Computed values

alpha-cristobalite SiO2 (101) surface carrying 4.9 × 10¹⁴ single silanols/cm², band of the Ge-O stretch of OH bonded to Ge (mixed with the Ge-O stretch of O bonded to Ge and Hf; the higher in wavenumber of 2 such; one mode per cell) at the reacting site after the step Ge-O-H* + Hf(NMe2)4 → Ge-O-Hf(NMe2)3* + HNMe2 (earlier: GeCl4 binds at O-H and loses Cl as HCl, then H2O replaces the grafted group's Cl with OH, releasing HCl (three times)), in-plane cell area of 1.6 nm² by rev-vdW-DF2 (remark: the product may have lower forms) → mean bond distance of the stretching bonds 1.754 Å
zinc-blende InP, (N_P + V_In) complex, charge -2, spin 1/2, about Cs symmetry, nucleus: In with 4 P at 2.55 to 2.58 Å, 2.56 Å from the atom with the most spin, mean of 2 alike by DD-PBE0 on HSE06 geometries → Voronoi spin population of the atom 0.006 electrons
bare W(110), reaction Ti(NMe2)3* → Ti(NMe2)2* + NMe2* (further dissociation; following Ti(NMe2)4 → Ti(NMe2)3* + NMe2*; the grafted Ti is bonded to four W of the surface), 1.13 nm² cell by transition-state theory on rev-vdW-DF2//r²SCAN+rVV10 (remark: not checked against measurements) → log10 of the rate constant in s⁻¹ at 100 °C 8.4, log10 of the rate constant in s⁻¹ at 200 °C 9.4, log10 of the rate constant in s⁻¹ at 300 °C 10.0, log10 of the rate constant in s⁻¹ at 400 °C 10.4
RhSi [Pnma, No. 62], migration of the Ar interstitial, Ar on the Si site with that atom kicked out in the ground state, along the fastest diffusion direction, [010] by r²SCAN + harmonic transition-state theory (remark: not checked against measurements; the small cell strains the interstitial, raising its energy; the small cell strains the saddle, raising its energy; one saddle of the network is mostly a move of host atoms, with an assumed prefactor; a lower path may have been missed; most of the impurity would be trapped at vacancies, so a measured diffusivity would be lower) → log₁₀ D (D in m²/s) at 100 °C -27.0, log₁₀ D (D in m²/s) at 400 °C -18.0, log₁₀ D (D in m²/s) at 800 °C -13.9, activation energy for diffusion from the Arrhenius slope at 400 °C 1.48 eV, log₁₀[D₀/(m² s⁻¹)] at 400 °C -6.9
amorphous In-Ga oxide (In:Ga = 1:5), O atom (bonded to 3 Ga; 3.56 Å from the defect) at interstitial H (charge -1; as a hydroxyl; nearest metals Ga at 2.4 Å, Ga at 2.5 Å, Ga at 2.5 Å, Ga at 2.7 Å and Ga at 2.8 Å) by DFT (r2SCAN) (remark: such values missed their lab check; a learned potential made the glass; metals trap two of the electrons, and in HSE06 such forms are almost never as stable as charge +1; the sign means little, as η is near 1) → ¹⁷O NMR quadrupolar coupling parameter C_Q 4.76 MHz, ηQ 0.96
interstitially incorporated Ag in amorphous W50Si20N30, relaxation started from the biggest holes in the network, averaged over sites by RPBE on r²SCAN geometries (remark: not checked against measurements; a learned potential made the glass; the glass settled further at some sites) → insertion energy relative to bulk Ag 1.70 eV
monoclinic (P21/c) Hf0.5Zr0.5O2 with Ge on 6.25% of the cation sites and Ti on 6.25% of the cation sites, stress-free, one quasi-random Hf14Zr14Ge2Ti2O64 cell by DFT (r2SCAN) (remark: not checked against measurements) → energy difference from the polar Pca2_1 phase, E − E(Pca2_1) -43.3 meV per formula unit
free-standing ZrO2 slab (parent phase: polar orthorhombic Pca21, orientation: (001), cation layers: 6), polar axis c, with 1 × (O added as a peroxide) on each face per 27 Å² cell, faces named by its polarization as cut by LDA on r²SCAN+rVV10 geometries (remark: not checked against measurements; the film left that phase as it relaxed, and what it became depends on the search) → difference in vacuum energy level, positively poled face minus negatively poled face 0.00 eV
a-In–Ga–Zn–O with cation ratio In:Ga:Zn = 1:3:6, O atom (bonded to 1 Ga and 3 Zn; 3.49 Å from the defect) at interstitial H (charge -1; as a hydroxyl; nearest metals Zn at 2.5 Å, Ga at 2.5 Å, Zn at 2.5 Å, Ga at 2.7 Å and Zn at 3.0 Å) by DFT (r2SCAN) (remark: not checked against measurements; a learned potential made the glass; metals trap two of the electrons, and in HSE06 such forms are almost never as stable as charge +1; includes a lasting rearrangement of the glass; without the cell's charged background, about 0.2 eV higher per unit of positive charge; with the core hole its sign may differ) → initial-state O 1s core-level binding energy shift relative to the O average in the defect-free film 0.15 eV, initial-state O 1s core-level shift (CLS) from the same atom's binding energy in the pristine structure -0.24 eV
Ni2Al3 [P-3m1, No. 164], migration of the N interstitial, slowest direction, parallel to [001] by RPBE + harmonic transition-state theory on rescaled r²SCAN geometries and vibrations (remark: not checked against measurements; the lowest interstitial has a host atom off its site, which may take a high barrier to reach; in the undisturbed crystal it would dissolve less, bind to vacancies more strongly and perhaps move faster; the barrier within one plane is at rougher settings; one hop wasn't confirmed by a DFT saddle, so a barrier may be higher; reaching this path from the most stable site may cost more) → log₁₀ D (D in m²/s) at 100 °C -32.2, log₁₀ D (D in m²/s) at 400 °C -20.8, log₁₀ D (D in m²/s) at 800 °C -15.4, activation energy for diffusion from the Arrhenius slope at 400 °C 1.91 eV, log₁₀[D₀/(m² s⁻¹)] at 400 °C -6.5
CH3N(CH3)CH2C(CH3)O on the (101) face of Al/Cu-terminated θ-CuAl2 by rev-vdW-DF2 → shortest interfacial C–Cu bond, adsorbate C to surface Cu 2.01 Å, shortest interfacial C–Al bond, adsorbate C to surface Al 2.51 Å, shortest interfacial O–Al bond, adsorbate O to surface Al 1.87 Å, shortest interfacial N–Al bond, adsorbate N to surface Al 2.08 Å, longest C-C bond length in the adsorbate 1.52 Å, d_C–O of the adsorbed species 1.50 Å
H/Si(100)-(2×1) at 1 ML coverage (one H on each dimerized Si), band of the antisymmetric C-H stretch of CH3 bonded to O (6 modes per cell) at the reacting site after the step Si-H* + Hf(OMe)4 → Si-Hf(OMe)3* + MeOH, in-plane cell area of 1.2 nm² by rev-vdW-DF2 (remark: the product may have lower forms) → mean bond distance of the stretching bonds 1.104 Å
non-crystalline In-Zn oxide of metal composition In:Zn = 2:1, O atom (bonded to 2 In and 2 Zn at 1.94 to 2.19 Å), melt-quench model no. 3, without defects by LAK on r²SCAN geometries (remark: such values missed their lab check; a learned potential made the glass) → ¹⁷O NMR quadrupolar coupling parameter C_Q 1.45 MHz
gas-phase ligand-exchange reaction SnCl2 + Al(C2H5)3 → Sn(C2H5)Cl + Al(C2H5)2Cl by transition-state theory with Eckart tunneling on ωB97M-V//ωB97X-D3(BJ) (remark: not checked against measurements; in ωB97M-V at 300 °C it's limited by collisions, so only an upper bound; overstated, as the saddle lies below the reactants) → log10 k at 100 °C (high-pressure limit, k in cm³ molecule⁻¹ s⁻¹) -9.6, log10 k at 200 °C (high-pressure limit, k in cm³ molecule⁻¹ s⁻¹) -9.6, log10 k at 300 °C (high-pressure limit, k in cm³ molecule⁻¹ s⁻¹) -9.8, log10 k at 400 °C (high-pressure limit, k in cm³ molecule⁻¹ s⁻¹) -10.4
the aqueous oxidation of the Si-Si bond of SiF-Si at a corner of a ten-atom cage cut from silicon and capped with H, as on a (111) face (a cluster model of silicon) by H2O2 with NH3, 3 further explicit waters, etchant at 1 mol/L, its parts already together, multistep oxidation by r²SCAN-D4/SMD//B3LYP-D4 (remark: this method missed its lab check; the change with temperature is unreliable) → base-10 logarithm of the per-bond Eyring rate in s⁻¹ at 80 °C and a pre-associated etchant concentration of 1 mol L⁻¹ 6.3
a-In–Ga–Zn–O with cation ratio In:Ga:Zn = 2:3:1, Ga atom (bonded to 4 O at 1.83 to 1.91 Å) (the lower in coupling of 2 such), melt-quench model no. 5, without defects by r²SCAN with semicore states (remark: such values missed their lab check; a learned potential made the glass) → C_Q(⁷¹Ga) -18.3 MHz